At the GAM level, Cd substituting for Al in BiAlO3 (space group P4mm) (1 in 8) (remark: doubtful: the moment doesn't fit the electron count, so bands are partly filled on this k-mesh) shows a total magnetic moment per cell of 0.590 μB and a largest on-site spin moment of 0.054 μB.